Computed values

When Sb replacing Ti (Sb(Ti)) in gamma-TiAl (P4/mmm, #123) (1 in 16) is calculated with PET-MAD-S 1.6 (machine-learned potential), the ΔE_sub is 0.98 eV.
When Mg replacing Zn (Mg(Zn)) (next to 6 Cu and 8 Zn) in Cu4Zn3 (I4/mmm, #139) (1 in 15) is calculated with DFT-PBEsol, the ΔE_sub is 0.03 eV.
When Mo replacing Au (Mo(Au)) in A15 Nb3Au (1 in 8) is calculated with r2SCAN+rVV10, the ΔE_sub is -0.12 eV.
When Cu replacing Mn (Cu(Mn)) in VMnRuCo (F-43m, #216) (1 in 8) is calculated with PET-OMat-S (machine-learned potential), the ΔE_sub is 0.30 eV.
When Ga replacing Zn (Ga(Zn)) in RhPt3Zn4 (P4/mmm, #123) (1 in 16) is calculated with hybrid DFT (HSE06), the ΔE_sub is -0.20 eV.
When Sn replacing Sb (Sn(Sb)) in NiAs-type CoSb (1 in 16) is calculated with DFT-PBEsol, the ΔE_sub is 0.13 eV.
We ran MACE-MPA-0 (machine-learned potential) on Hf replacing W (Hf(W)) (site 1 of 2) in W3Mo3Al2 (Pmm2, #25) (1 in 12) and found that its ΔE_sub is -0.03 eV.
We ran DFT-PBEsol on Si replacing O (Si(O)) in rutile-type RuO2 (1 in 16) and found that its ΔE_sub is 4.78 eV.